Simulation summary

Br₆Ge₂Mg (space group P3̄m1), constrained to the CdGe₂Br₆ lattice by HSE06 -> theoretical bandgap 3.10 eV
InGa3As3Bi (space group Amm2) by SevenNet-0 (machine-learned potential) -> mean atomic volume 27.5 A^3/atom
Si₃Sn (space group Fmm2), (010) biaxial strain, ε = +1.5% by PBE -> mean atomic volume 25.7 A^3/atom
N₃Ti₂Zr (space group P3̄m1), uniaxially strained by +0.75% along [0001] by PET-OMAD-S (machine-learned potential) -> mean atomic volume 10.1 A^3/atom
B1 ClLi, uniaxially strained by +1.6% along [001] by PBE -> low-frequency dielectric constant 17.3; vs measured: unstrained ClLi (Fm-3m): static permittivity 11.05 (static)
AlO₆Y₃ (space group R3), (0001) biaxial strain, ε = -0.8% by CHGNet 0.3.0 (machine-learned potential) -> energy difference ΔE with respect to the unstrained lattice 1.476 meV per atom, avg. in-plane stress (+ = tension) -2.300 GPa
CdO₂Zn (space group R3m) by HSE06 -> theoretical bandgap 1.23 eV
Ge₂HfO₈Sn (space group Cmm2), (001) biaxial strain, ε = +2.25% by PBEsol -> low-frequency dielectric constant 20.8
Co₈Cu₂TaTi (space group R3m), uniaxial [0001] strain of -3%, laterally clamped by EAM (force field) -> energy difference ΔE with respect to the unstrained lattice 9.749 meV per atom, uniaxial stress (+ tensile, − compressive) -8.599 GPa
NbRu₂Ta (space group P4/mmm), (001) biaxial strain, ε = +1.6% by PBEsol -> unit cell dimension a 3.080 Å, lattice constant c 6.647 Å, theoretical density 12.54 g/cm^3, ⟨dNN⟩ 2.707 Å, shortest Ru nearest-neighbour distance 2.674 Å, distance from ruthenium to the furthest atom in its first coordination sphere 3.103 Å
TaTi₂W₃ (space group P3m1), (0001) biaxial strain, ε = +0.8% by PET-OMat-S (machine-learned potential) -> mean atomic volume 16.7 A^3/atom
YPtBi (space group F-43m) by r2SCAN -> frequency of the lowest Γ-point optical mode (negative values denote imaginary frequencies) 111.4 cm-1